Compound & Symmetry & Case & Method & Remark & Result \\
\hline
Hf2TiVN4 & R-3m & (11-20) surface, 6.2 Å film & HSE06 & - & density of states within about 0.2 eV of the Fermi level 0.377 states/eV per atom \\
(10-11)-oriented BaFe₂H₆ surface & #191 & thickness t = 6.2 Å & PBEsol & - & density of states within about 0.2 eV of the Fermi level 0.258 states/eV per atom; spin polarisation near the Fermi level -63.22 %; largest spin moment on one atom 2.436 μB \\
(100)-oriented Ba₆Mg₂In surface & #69 & thickness t = 6.1 Å & BLYP & - & density of states within about 0.2 eV of the Fermi level 1.085 states/eV per atom \\
FeCoNi & - & (001)-oriented film, thickness: approx. 11 Å, indexing: ordered cell, substitution: Mn for outermost Fe & r²SCAN & - & density of states within about 0.2 eV of the Fermi level 0.857 states/eV per atom; largest spin moment on one atom 3.944 μB \\
(110)-oriented Sr₂PdAg surface & #123 & thickness t = 7.9 Å & MVS & doubtful & density of states within about 0.2 eV of the Fermi level 0.500 states/eV per atom \\
Hf₂IrPd & - & (001)-oriented film, thickness t ≈ 9 Å (ordered-cell indices) & LDA & - & density of states within about 0.2 eV of the Fermi level 0.686 states/eV per atom \\
TaMoS2Se2 & P2/m & sheet, 1 layer & r²SCAN+D3(BJ) & - & density of states within about 0.2 eV of the Fermi level 0.456 states/eV per atom \\
MgBi2 & C2/m & - & vdW-DF3-opt2 & - & density of states within about 0.2 eV of the Fermi level 0.416 states/eV per atom \\
Rh3CuGa4 & I4/mmm & - & HSE06 & - & density of states within about 0.2 eV of the Fermi level 0.186 states/eV per atom \\
tantalum hemicarbide (Ta₂C) & #162 & (10-10) face, thickness t = 17.1 Å & SG4 & - & density of states within about 0.2 eV of the Fermi level 0.488 states/eV per atom \\
(11-20)-oriented PtSbSe surface & #156 & thickness t = 15.5 Å & r²SCAN & - & density of states within about 0.2 eV of the Fermi level 0.309 states/eV per atom \\
(10-10)-oriented VMoSi surface & #189 & thickness t = 23.0 Å & r²SCAN & - & density of states within about 0.2 eV of the Fermi level 0.560 states/eV per atom \\